* MnRhPtAl (F4̄3m, no. 216), cell parameters taken from MnCoPtAl: HSE density of states within about 0.2 eV of the Fermi level 0.209 states/eV per atom, spin polarisation near the Fermi level 59.84 %, largest spin moment on one atom 4.184 μB
* Ga₃B₂NAs₄ (R3m, no. 160), cell parameters taken from Ga₃B₂NP₄: r²SCAN density of states within about 0.2 eV of the Fermi level 0.051 states/eV per atom
* Hf₂ZrNbN₄ (P3m1, no. 156): OFR2 density of states within about 0.2 eV of the Fermi level 0.354 states/eV per atom
* D022 TaPt₃ (I4/mmm, no. 139): WC density of states within about 0.2 eV of the Fermi level 0.395 states/eV per atom, mean Fermi velocity 5.233 10⁵ m/s
* 3R-tantalum disulfide (R3m, no. 160), +2% (0001) biaxial strain: HSE06+D3(BJ) density of states within about 0.2 eV of the Fermi level 0.622 states/eV per atom, mean Fermi velocity 3.293 10⁵ m/s, energy relative to the unstrained cell 13.27 meV/atom, mean in-plane stress, positive in tension 5.669 GPa
* BaSrAg₂Ga₂ (P3̄m1, no. 164): r2SCAN+SOC density of states within about 0.2 eV of the Fermi level 0.856 states/eV per atom
* Nb3MoRu2 (P4/mmm): WC (remark: doubtful) density of states within about 0.2 eV of the Fermi level 0.799 states/eV per atom
* Al₂N (R3̄m, no. 166): rVV10 density of states within about 0.2 eV of the Fermi level 0.176 states/eV per atom